DFT results

RPBE//r2SCAN+rVV10 run on α-cristobalite SiO2(101) with 4.9 single silanols per nm², reaction O-Hf(NEtMe)3* + H2O + H2O → O-Hf(NEtMe)2(OH)* + HNEtMe + H2O (co-reactant's ligand exchange; following O-H* + Hf(NEtMe)4 → O-Hf(NEtMe)3* + HNEtMe; the grafted Hf is bonded to one O and one OH of the surface), 1.63 nm² cell (remark: r2SCAN+rVV10 missed its lab check on barriers) finished: activation barrier from the adsorbed state = 0.62 eV, apparent barrier referenced to separated reactants = 0.11 eV, E_b,rev referenced to the adsorbed products = 0.67 eV, effective energy barrier including the desorption step (largest climb from any state to any later state) = 0.62 eV
optB88-vdW//r2SCAN+rVV10 run on H-terminated Si(100)-(2×1), one H per surface dimer atom, reaction EtOH → OEt* + H* (by O-H scission, opening one of the surface's Si-Si bonds; EtOH = ethanol), 1.18 nm² cell (remark: r2SCAN+rVV10 missed its lab check on barriers) finished: E_a from the adsorbed state = 1.10 eV, transition-state energy referenced to the reactants at infinite separation = 0.71 eV